Computed values

Formula & Symmetry & System & Theory & Remark & Result \\
\hline
o-HfO$_2$ & Pca2$_1$, #29 & H interstitial defect, charge 0, spin 1/2, about C1 symmetry, nucleus: O with 4 Hf at 2.11 to 2.27 Å, 2.62 Å from the atom with the most spin & r2SCAN on HSE06 geometries & this charge is never the stable one; the electron may be partly the host's own; the sign means little, as η is near 1 & ¹⁷O C$_Q$ -1.18 MHz \\
gas-phase reaction Nb2Cl10 → 2 NbCl5 & - & - & ωB97M(2)//PBE0-D3(BJ) & not checked against measurements & 298 K dissociation enthalpy 68.3 kJ mol⁻¹ \\
amorphous InGaZnO4 of low density (4.75 g/cm³) & - & O atom (bonded to 2 Ga and 1 Zn; 2.90 Å from the defect) at an O vacancy holding one H (charge -1; as H on metal; the missing O was bonded to 2 In, 1 Ga and 1 Zn; nearest metals Ga at 1.7 Å, Zn at 2.6 Å, In at 2.6 Å, In at 3.0 Å and Zn at 3.4 Å) & r2SCAN & not checked against measurements; a learned potential made the glass; it may ionize in a larger cell; metals trap two of the electrons, and in HSE06 such forms are almost never as stable as charge +1; includes a lasting rearrangement of the glass; without the cell's charged background, about 0.2 eV higher per unit of positive charge; with the core hole its sign may differ & initial-state O 1s core-level binding energy shift relative to the O average in the defect-free film 0.34 eV; O 1s binding energy shift without final-state effects, relative to the same atom in the absence of the defect -0.23 eV \\
monoclinic ZrO2 & P21/c & Ta on Zr's site, in its lowest form at each charge & HSE06 & not checked against measurements & ΔE^f (q = +1, E$_F$ = E$_v$, hydrostatic, ΔV/V$_0$ = -1.5%) -81 meV; ΔE^f (q = +1, E$_F$ = E$_v$, hydrostatic, ΔV/V$_0$ = +1.5%) 64 meV; strain-induced shift in formation energy under -2% in-plane biaxial strain on (001), q = +1, E$_F$ = E$_{VBM}$ -270 meV; strain-induced shift in formation energy under +2% in-plane biaxial strain on (001), q = +1, E$_F$ = E$_{VBM}$ 180 meV; change in defect formation energy at -1% strain under uniaxial stress along [100], charge state +1, Fermi level at the VBM -57 meV; change in defect formation energy at +1% strain under uniaxial stress along [100], charge state +1, Fermi level at the VBM 56 meV \\
MoOCl$_2$ adsorbate on a Mo/Si-terminated (110) slab of tetragonal MoSi$_2$ & - & - & detailed balance with unit sticking on rev-vdW-DF2 & this method missed its lab check on binding energies & lg(k$_{des}$/s⁻¹) at T = 200 °C -28.4; lg(k$_{des}$/s⁻¹) at T = 300 °C -20.0; lg(k$_{des}$/s⁻¹) at T = 400 °C -14.2 \\
In-Ga-Zn oxide (amorphous, 5:1:6 metal atomic ratio) & - & O atom (bonded to 4 In at 2.12 to 2.21 Å), defect-free, quenched sample 2 & LAK on r2SCAN geometries & such values missed their lab check; a learned potential made the glass & ¹⁷O C_Q 1.63 MHz \\
Rh & Fm$\bar{3}$m, #225 & O trapped at a vacancy, O next to 3 Rh, including the vacancy's formation, O taken from O2 gas & RPBE on rescaled r2SCAN geometries & not checked against measurements & heat of solution without zero-point correction 1.63 eV; E$_{sol}$ incl. r2SCAN ZPE 1.66 eV \\
reaction cyclo[C(CH2CH3)(O)CHCHCHCHCH]* → PhEt* + O* on Mo(321) & - & PhEt: ethylbenzene & RPBE//rev-vdW-DF2 & - & barrier height from the adsorbed reactant to the transition state 0.53 eV \\
F/NH-terminated β-Si$_3$N$_4$(0001) (6.0 F/nm², 6.0 NH/nm²) & - & etch step (*N)SiF3 + *Si-F → *N-*Si + SiF4(g), where the two that stay were already bonded before the step (SiF4 leaving, with a neighbour's F; once the site has reacted with 2 HF), 1.50 nm² cell & r2SCAN+rVV10 & this method missed its lab check on barriers; a higher saddle may lie on the way; the saddle covers only part of the step & activation barrier 2.74 eV; highest overall barrier between any state and a later state, with the desorption step counted 3.19 eV \\
gas-phase dissociative electron attachment e⁻ + GaF3(NCMe) → GaF2(NCMe) + F⁻ & - & NCMe: acetonitrile & ωB97M-V//ωB97X-D3(BJ) & not checked against measurements & E$_{th}$ (thermochemical, 0 K) 2.26 eV \\
hydroxylated anatase TiO2(001), with 4.7 terminal OH per nm² & - & etch step HBr(g) → Br (on 1 Ti) + H (on 1 O) (HBr splitting its H-Br bond, starting over Ti and O), 1.28 nm² cell & ωB97M-V//r2SCAN+rVV10 & not checked against measurements & pre-reaction adsorption energy, negative for a bound state -0.28 eV; reaction energy with the separated reactants as the zero of energy -0.49 eV \\
dissociation of adsorbed CH$_2$CHC into adsorbed CHCHC and adsorbed H on the Si-terminated (021) surface of C49-TiSi$_2$ (indexed with a < c < b) & - & - & rev-vdW-DF2 & this method missed its lab check & barrier height from the adsorbed reactant to the transition state 0.91 eV \\
Ni$_3$SrGe$_2$ & P6$_3$/mmc, #194 & r2SCAN structure & PBEsol + Boltzmann transport with a constant mean free path & the same calculation in r2SCAN missed its lab check; so anisotropic that a polycrystal's value can lie far from the mean & ordinary Hall effect (OHE) coefficient in a weak a-axis magnetic field at 295 K (negative for electrons) 4.43 ×10⁻¹⁰ m³/C; ordinary Hall coefficient R$_0$ in the low-field limit (T = 295 K, H ∥ c, negative for electrons) 0.364 ×10⁻¹⁰ m³/C; ordinary R$_H$ at 295 K (low-field limit, directional average, negative if electron-like) 3.08 ×10⁻¹⁰ m³/C \\
layered hexagonal Al$_{0.75}$Sc$_{0.25}$N doped with 16.7 cat% Y, held flat & - & clamped to the wurtzite phase's (0001) plane at +2% biaxial strain, one quasi-random Al28Sc12Y8N48 cell & HSE06 on r2SCAN+rVV10 geometries & not checked against measurements & E$_{VBM}$ − E$_{VBM}$(wurtzite film), aligned at the anions 0.99 eV; CBM relative to the wurtzite film's CBM (anion-aligned) -0.50 eV \\
amorphous In-Zn mixed oxide with a molar In-to-Zn ratio of 1:3 & - & Zn atom (bonded to 4 O; 3.25 Å from the defect) at an O vacancy holding two H (charge 0; as two H on metals; the missing O was bonded to 2 In and 2 Zn; nearest metals Zn at 1.9 Å, Zn at 2.3 Å, In at 2.4 Å, In at 2.6 Å and Zn at 2.7 Å) & r2SCAN & not checked against measurements; a learned potential made the glass; includes a lasting rearrangement of the glass; with the core hole its sign may differ & initial-state Zn 1s core-level binding energy shift relative to the Zn average in the defect-free film 0.13 eV; Zn 1s binding energy shift without final-state effects, relative to the same atom in the absence of the defect 0.28 eV \\
dissociative electron attachment to gas-phase NHCl$_2$ giving NCl$_2$⁻ (a weakly bound complex of fragments) + H & - & - & r2SCAN-D4//ωB97X-D3(BJ) & not checked against measurements & E$_{th}$ (thermochemical, 0 K) 0.95 eV \\
a-SiO$_2$ with OH coverage of 4.1 nm⁻² & - & N atom (in C9H24HfN3; bonded to 2 C and Hf; one of 2 alike) of the adsorbed product of the step O-H* + Hf(NEtMe)4 → O-Hf(NEtMe)3* + HNEtMe, coverage 0.69 per nm² & r2SCAN ΔSCF on r2SCAN+rVV10 geometries & its lab check passed, but had no case like this; one small patch, and a learned potential made the glass; the surface is metastable, as it has a lower form; the product may have lower forms & N 1s binding energy (referenced to the vacuum level of the adsorbate-free surface, calibrated to one measured line) 403.30 eV \\
BN & F$\bar{4}$3m, #216 & O–C defect pair ($\mathrm{O_{N}}$–$\mathrm{C_{B}}$), charge 0, atom: N with 1 C at 1.46 Å and 3 B at 1.54 to 1.58 Å, 1.5 Å from the defect & HSE06 ΔSCF on r2SCAN geometries & such values missed their lab check & N 1s core-level binding energy shift from the defect-free crystal 0.68 eV \\
hydrogen-passivated silicon (001) surface with 2×1 periodicity & - & reaction H* + H* → H2(g) (recombinative desorption) at the two atoms of one dimer (Ge-H and Ge-H), 2.36 nm² cell & r2SCAN+rVV10 & not checked against measurements & E$_{rxn}$ to fully separated products 1.54 eV; ΔE$_r$ to the adsorbed product state, prior to desorption 1.48 eV; desorption energy of the volatile product 0.06 eV \\
Cu$_2$O(100) with a bridging OH density of 5.6 nm⁻², as a model of the native oxide on Cu & - & H2 adsorbed on a full inhibitor layer of ethanol (bound by EtOH + OH* → C2H5O* + H2O; 5.6 per nm²), 1.43 nm² cell, gas at 10 Pa & transition-state theory on r2SCAN+rVV10 & this method missed its lab check on layers' densities and losses & log10(equilibrium coverage) of the molecularly adsorbed species at 250 °C, as a fraction of sites and with reactions neglected -6.9 \\
breaking of the Si-Sn bond in a cluster model of SiGeSn, SiF$_3$-SnH$_3$, on reaction with F⁻ in the aqueous phase & - & 3 further explicit waters, etchant at 1 mol/L, associative path & DLPNO-CCSD(T)/CBS//B3LYP-D4 plus ωB97M-V/SMD solvation & this method missed its lab check; the change with temperature is unreliable; rough, as its top isn't a saddle & per-bond log10 TST rate (rate in s⁻¹) for 1 M etchant at T = 80 °C 6.9 \\
cyclo[C(O)CH$_2$CH$_2$CHCHCH$_2$CH$_2$CH](ads) + O(ads) → cyclo[C(O)CH$_2$CHCHCHCH$_2$CH$_2$CH](ads) + OH(ads) on Cu(111) & - & - & rev-vdW-DF2 & this method missed its lab check & activation barrier with respect to the separately adsorbed reactants 0.51 eV \\
the bcc W(110) / L12 Al3Sc(111) junction & - & listed from the bottom up, matched at 12:3 surface cells, strained by up to 2.6%, close-packed rows parallel & PBEsol + Landauer transport & the same calculation in r2SCAN missed its lab check on sharp joins of pure metals; an idealized interface & resistance-area product 2.27 fΩ m²; mean electron reflection probability for incidence from the lower W 69.4 %; mean electron reflection probability, upper Al$_3$Sc side 51.8 %; Landauer G/A 0.2675 ×10¹⁵ S/m² \\
the gas-phase insertion TaBr5 + SiF2 → Ta(SiBrF2)Br4 & - & - & ωB97X-D3(BJ) & - & Ta–Br bond distance (reacting bond, first reactant) 2.46 Å; Mayer bond index for the Ta-Br bond that reacts in the first reactant 1.15; Ta partial charge in the first reactant (Hirshfeld scheme) 0.48 e \\